{"compound": "ZnO(0001) (wurtzite, hydroxylated, 5.6 bridging OH/nm²)", "system": "Sn atom (in C7H19N2Sn; bonded to 2 N and C, and to 2 O of the surface) of the adsorbed product of the step O-H* + Sn(iPr)(NMe2)3 → O-Sn(iPr)(NMe2)2* + HNMe2, coverage 0.92 × 10¹⁴ cm⁻²", "method": "HSE06 ΔSCF on r2SCAN+rVV10 geometries", "remark": "its lab check passed, but had no case like this; the slab has an unscreened polarization field; the slab's own field lowers the top's lines by roughly 0.2 eV against the substrate's; its calibration, in a metal, may not carry over; the product may have lower forms", "BE(Sn 3d5/2) relative to E_vac of the surface prior to adsorption (single-line experimental calibration) [eV]": 489.55}
{"compound": "amorphous Al2O3 on amorphous InGaZnO4", "system": "added Sn atom (bonded to 6 O at 1.98 to 2.21 Å; 2.7 Å into the amorphous InGaZnO4 from the interface) at Sn on Ga's site with added H (charge +2; 2.0 Å into the amorphous InGaZnO4 from the interface) in a stack", "method": "PBEsol ΔSCF on HSE06 geometries", "remark": "atoms' shifts narrowly missed their lab check; one small model of the interface; includes a wider rearrangement of the stack", "XPS binding energy of Sn 3d5/2 from the valence-band edge of amorphous InGaZnO4, with single-line calibration to experiment [eV]": 485.27}
{"compound": "bare cubic TaN(100), distorted", "system": "Sn atom (in C6H18N3Sn; bonded to 3 N, and to Ta of the surface) of reacted Sn(NMe2)4 (split into C6H18N3Sn (on Ta) and C2H6N (on Ta)), coverage 0.65 per nm²", "method": "PBEsol ΔSCF on r2SCAN+rVV10 geometries", "remark": "its lab check passed, but had no case like this; the thin slab distorts; the surface is metastable, as it has a lower form; the slab is probably too thin, so it may be 0.4 eV off; its calibration, in a metal, may not carry over; other products may be lower", "Sn 3d5/2 binding energy (referenced to the Fermi level, calibrated to one measured line) [eV]": 486.30}
{"compound": "clean Cu(111) surface", "system": "Sn atom (in C6H18N3Sn; bonded to 3 N, and to 3 Cu of the surface) of reacted Sn(NMe2)4 (split into C6H18N3Sn (on Cu) and C2H6N (on Cu)), coverage 0.67 × 10¹⁴ cm⁻²", "method": "r2SCAN ΔSCF on r2SCAN+rVV10 geometries", "remark": "its lab check passed, but had no case like this; its calibration, in a metal, may not carry over; other products may be lower", "Sn 3d5/2 binding energy (referenced to the Fermi level, calibrated to one measured line) [eV]": 485.43}
{"compound": "hydroxylated rutile SnO2(110) with terminal OH groups at 4.7 per nm² and bridging OH groups at 4.7 per nm²", "system": "surface Sn atom (bonded to 5 O, and to O of the adsorbate; 1.9 Å below the adsorbate-free surface's top heavy atom) beside the adsorbed product of the step OH* + H2O2 → OOH* + H2O, coverage 0.78 × 10¹⁴ cm⁻²", "method": "HSE06 ΔSCF on r2SCAN+rVV10 geometries", "remark": "its lab check passed, but had no case like this; its calibration, in a metal, may not carry over; the product may have lower forms", "BE(Sn 3d5/2) relative to E_vac of the surface prior to adsorption (single-line experimental calibration) [eV]": 492.29}
{"compound": "a-InGaZnO4 (6.9 OH/nm²)", "system": "Sn atom (in C4H12N2Sn; bonded to 2 N, and to 2 O of the surface) of the adsorbed product of the step O-H* + O-Sn(NMe2)3* → (O)2Sn(NMe2)2* + HNMe2 (earlier: Sn(NMe2)4 binds at O-H and loses NMe2 as HNMe2), coverage 0.86 × 10¹⁴ cm⁻²", "method": "r2SCAN ΔSCF on r2SCAN+rVV10 geometries", "remark": "its lab check passed, but had no case like this; one small patch, and a learned potential made the glass; the surface is metastable, as it has a lower form; its calibration, in a metal, may not carry over; the product may have lower forms", "BE(Sn 3d5/2) relative to E_vac of the surface prior to adsorption (single-line experimental calibration) [eV]": 490.91}